The Au interstitial in 4H-silicon carbide (net spin 1 μB at charge +2 and 0 μB at charge +1, in a metastable form at charge +1) was studied in HISS (remark: such values missed their lab check), where its relaxation energy (charge +2, from the geometry of charge +1) equals 0.34 eV, its Huang Rhys factor (charge +2, from the geometry of charge +1) equals 8.3, its effective phonon energy (charge +2, along the +2/+1 configuration coordinate) equals 34 meV, its relaxation energy (charge +1, from the geometry of charge +2) equals 0.35 eV, its Huang Rhys factor (charge +1, from the geometry of charge +2) equals 8.3 and its effective phonon energy (charge +1, along the +2/+1 configuration coordinate) equals 34 meV.

A Pb substitutional on Ga in gallium(III) nitride (net spin 0 μB at charge +1 and 1 μB at charge 0) was studied in r2SCAN meta-GGA (remark: such values missed their lab check), where its relaxation energy (charge +1, from the geometry of charge 0) equals 0.64 eV, its Huang Rhys factor (charge +1, from the geometry of charge 0) equals 9.4, its effective phonon energy (charge +1, along the +1/0 configuration coordinate) equals 63 meV, its effective phonon energy (charge 0, along the +1/0 configuration coordinate) equals 54 meV and its emission width at 0 K (hole capture at charge 0) equals 0.48 eV.

Within r2SCAN meta-GGA, the Ta interstitial in monoclinic hafnia (P2_1/c) (net spin 0 μB at charge +3 and 1 μB at charge +2) (remark: the spin is unsure; a lower electronic state was found; such values missed their lab check) is found to have a relaxation energy (charge +3, from the geometry of charge +2) of 0.87 eV, a Huang Rhys factor (charge +3, from the geometry of charge +2) of 25, an effective phonon energy (charge +3, along the +3/+2 configuration coordinate) of 27 meV, a relaxation energy (charge +2, from the geometry of charge +3) of 0.90 eV, a Huang Rhys factor (charge +2, from the geometry of charge +3) of 26 and an effective phonon energy (charge +2, along the +3/+2 configuration coordinate) of 28 meV.

A Zn substitutional on Si in β-silicon nitride (net spin 1 μB at charge +1 and 2 μB at charge 0) was studied in HISS (remark: the spin is unsure; a lower electronic state was found; such values missed their lab check), where its relaxation energy (charge 0, from the geometry of charge +1) equals 4.53 eV.